DFT results

Crystal & Space group & System & Theory & Remark & Nuclear quadrupole coupling constant of ¹¹B [MHz] \\
\hline
BN & F$\bar{4}$3m & ($\mathrm{Si_{B}}$–$\mathrm{V_{B}}$) defect complex, charge 0, spin 1, about Cs symmetry, nucleus: B with 4 N at 1.51 to 1.58 Å, 4.1 Å from the atom with the most spin, mean of 2 alike & DD-PBE0 on HSE06 geometries & the sign means little, as η is near 1 & 0.65 \\